DFT results

We ran LDA on a 2D sheet of Mn2GeI6 (P-31m) (2L) (remark: not the ground state) and found that its largest single-site spin moment (m_max) is 4.286 μB. When CuSbS(010) (Pnma) (film thickness 5.9 Å) is calculated with SOGGA, the electron affinity (EA) is 4.42 eV. We ran SG4 on AgAuIn4 (I422) and found that its E_mix (ref. AgIn2 and AuIn2, both I4/mcm) is -6.119 meV per atom. When BiAs3Se3O4 (Amm2) is calculated with PBEsol, the density of electronic states g(E) within roughly 0.4 eV on either side of the Fermi level is 0.099 states/eV per atom. We ran SOGGA on Cu2HgSnSe2S2 (Fmm2) and found that its E_mix (ref. Cu2HgSnSe4 and Cu2HgSnS4, both I-42m) is 5.795 meV per atom. We ran r²SCAN on Mg4TiPt5(110) (P4/mmm) (film thickness 8.3 Å) and found that its density of electronic states g(E) within roughly 0.2 eV on either side of the Fermi level is 0.440 states/eV per atom. We ran PET-OMAD-S+D3(BJ) (machine-learned potential) on GaAl2AsSb2(100) (I-4m2) (film thickness 4.2 Å) and found that its surface energy σ is 0.77 J/m2. When CaCu2Al2(100) (P4/nmm) (film thickness 6.2 Å) is calculated with MS-PBEl, the work function is 3.55 eV.